DFT results

1. Ba2VO4 [I4/mmm]: r2SCAN meta-GGA magnetic moment 0.1 μ_B/atom
2. iron pernitride(010) surface [Pnnm], 4.6 Å slab: r²SCAN+rVV10 electron work function 4.5 eV
3. MnO₈Ti₃ [Cm]: HSE06 hybrid DFT magnetic moment 0.2 μ_B/atom
4. CaCuNiSi₂ [I4̄m2], neutral copper vacancy (VCu), 25-atom host supercell: AM05 DOS within ~0.4 eV of EF 0.500 states/eV per atom
5. AgHf₆Sb₂ [P6̄2m]: GGA-PBEsol DOS within ~0.2 eV of EF 0.631 states/eV per atom, isotropic shear modulus μ (Hill approximation) 61.88 GPa, Hill Young's modulus EH 160.4 GPa, elastic constant C11 216.5 GPa, elastic constant C12 97.08 GPa, elastic constant C13 99.12 GPa
6. NiPdSnZr(110) surface [F4̄3m], 9.1 Å slab: vdW-DF3-opt2 electron work function 4.3 eV
7. PRhTi(101̄0) surface [P6̄2m], 5.4 Å slab: GGA-PBEsol (remark: doubtful: the cell's symmetry or starting geometry may have kept it from a lower structure) computed band-gap energy 0.0 eV
8. ZrInSn [Cmcm], (001) surface, 8.3 Å film: r²SCAN+SOC DOS within ~0.2 eV of EF 0.677 states/eV per atom
9. Co₂Ni₄Pd(112̄0) surface [R3̄m], 6.3 Å slab: GGA-PBEsol electron work function 4.6 eV
10. SScSe(100) surface [P1̄], 11.2 Å slab: HSE12 computed band-gap energy 1.9 eV
11. La2Pd4Ga3Si [C222], Zn substituting for Ga (4-fold site), 1 in 9: GGA-PBEsol substitutional energy 0.4 eV
12. YbPdZn [Pnma], (001) surface, 7.8 Å film: r2SCAN meta-GGA surface energy per unit area 1.2 J/m^2
13. Ba₄BiOP [I4mm]: r²SCAN+rVV10 electron band mass 0.25 m_0
14. Pd₆Sb₃Y₂(101̄0) surface [P6̄2m], 6.6 Å slab: TM computed band-gap energy 0.0 eV
15. C₃HfZr₂(101̄0) surface [P3̄m1], 11.4 Å slab: TM (remark: doubtful: it includes the strain energy of another functional's geometry) surface energy per unit area 4.1 J/m^2
16. Hf₄Ru₅Sn(101) surface [P4/mmm], 9.5 Å slab: r2SCAN meta-GGA DOS within ~0.2 eV of EF 0.416 states/eV per atom
17. CoRu₅Ta₂ [P4/mmm]: GGA-PBEsol elastic constant C33 401.8 GPa, elastic constant C44 188.9 GPa, VRH Poisson's ratio 0.304
18. HfGe2 [Cmcm]: GGA-PBEsol DOS within ~0.4 eV of EF 0.288 states/eV per atom
19. Co₇Ge₆Ti₄ [Im3̄m]: MVS DOS within ~0.4 eV of EF 0.722 states/eV per atom
20. FePtSc₂, thin (110)-oriented layer, thickness ~11 Å, Co replacing the outermost Fe atoms: HSE06 hybrid DFT electron work function 3.8 eV
21. WTi2VC4 [R3m], (11-20) surface, 7.5 Å film: HSE12s computed band-gap energy 0.0 eV
22. Cs2PtF4BrCl [I4mm]: GGA-PBEsol formation energy per atom -1.9 eV per atom
23. AlAsGaSb(010) surface [Pmc2₁], 21.6 Å slab: HSE06 hybrid DFT computed band-gap energy 0.9 eV
24. Mg14NiSn [P-6m2], neutral B interstitial, 32-atom cell, from the pure elements: HSE06 hybrid DFT (remark: doubtful: it includes the strain energy of another functional's geometry) E_form 1.1 eV